1. ordered In₀.₆Ga₀.₄As₀.₈Sb₀.₂ (R3m), +2% equibiaxial strain in (0001), other strain components zero: r²SCAN (remark: without LO-TO splitting) highest-frequency Γ mode without LO–TO splitting 242 cm-1
2. HfTi₂C₃ (P3̄m1), pressure: 15 GPa: GGA-PBEsol density of states within about 0.4 eV of the Fermi energy 0.126 states/eV per atom
3. In4P2AsSb (P-42m): r²SCAN θD from elastic constants 256.4 K
4. Sn₂Ge₃C₅Si₂ (P1): HSE calculated band-gap energy 0.78 eV
5. AlGeP (P3m1): PET-OMat-S (machine-learned potential) (remark: without LO-TO splitting) highest-frequency Γ mode without LO–TO splitting 425 cm-1
6. KNaMgSiS₄ (I222): r²SCAN volume 22.0 A^3/atom
7. MnCo₅P (P4/mmm): PBEsol+DMFT long-time d-shell moment in the paramagnet (maximum over sites) 1.349 μ_B, max. d-shell μ_inst 2.424 μ_B, QP mass enhancement 1.982
8. SrCaAl2 (Amm2): mBEEF (remark: doubtful: it relaxed to a cell whose proportions differ from the given one's by over 8%) volume 30.8 A^3/atom